DFT results

We ran DFT-r2SCAN on In-doped wurtzite CdS (P6₃mc) with In on 1.39% of the Cd sites (2.8×10²⁰ cm⁻³) (periodically arranged neutral dopants, cell fixed to the undoped r2SCAN+rVV10 one) (remark: the same calculation in HSE06 missed its lab check) and found that its spin-orbit-induced relative change in m*_opt of the undoped host at equivalent rigid-band electron doping is 0.0 %.
We ran DFT-r2SCAN on α-Ga2O3 (R-3c) with Ta on 1.56% of the Ga sites (6.5×10²⁰ cm⁻³) (periodic array of neutral dopants, at the undoped r2SCAN lattice, site symmetry 1) (remark: the same calculation in HSE06 missed its lab check; another form is close in energy, and other methods may prefer it) and found that its spin-orbit-induced relative change in m*_opt of the undoped host at equivalent rigid-band electron doping is 0.0 %.
When 3C-SiC (F-43m) with Se on 1.56% of the C sites (7.6×10²⁰ cm⁻³) (periodic array of neutral dopants, at the undoped r2SCAN lattice) is calculated with DFT-r2SCAN (remark: the same calculation in HSE06 missed its lab check), the spin-orbit-induced relative change in m*_opt of the undoped host at equivalent rigid-band electron doping is 0.0 %.
When 2H-WSe2 (P63/mmc) substitutionally doped with titanium to 6.7×10²⁰ cm⁻³ (4.17% of the tungsten sites) (bulk layered structure, superlattice of neutral dopant atoms, dopant-free r2SCAN+rVV10 cell parameters) is calculated with r2SCAN on r2SCAN+rVV10 geometries (remark: the same calculation in HSE06 missed its lab check), the relative spin-orbit correction to the hole conductivity mass (host bands held rigid, equal hole density) is 2 %.
When ZnSe (F-43m) at a substitutional Li doping level of 3.4×10²⁰ cm⁻³ (Zn-site dopant fraction x = 1.56%) (neutral dopants arranged periodically, cell fixed to the undoped r2SCAN cell) is calculated with DFT-r2SCAN (remark: the same calculation in HSE06 missed its lab check), the relative spin-orbit correction to the hole conductivity mass (host bands held rigid, equal hole density) is 15 %.
When InSb (F-43m) at a substitutional Si doping level of 2.3×10²⁰ cm⁻³ (Sb-site dopant fraction x = 1.56%) (periodically arranged neutral dopants, cell fixed to the undoped r2SCAN+rVV10 one) is calculated with DFT-r2SCAN (remark: the same calculation in HSE06 missed its lab check), the relative spin-orbit correction to the hole conductivity mass (host bands held rigid, equal hole density) is 20 %.